First-principles data

Q: What does MACE-MPA-0 (machine-learned potential) give for Sn₄CdBa₃O₁₂ (Pmm2) (remark: without LO-TO splitting)?
A: The maximum zone-center phonon frequency (no LO-TO splitting) is 685 cm^-1.

Q: What does r2SCAN+D3(BJ) give for Pt₃TiSe₈ (C2/m) ((100) in-plane biaxial strain of -2.4%)?
A: The ΔE vs. the undeformed cell is 9.902 meV/atom and the direction-averaged in-plane stress σip (positive for tension) is -3.248 GPa.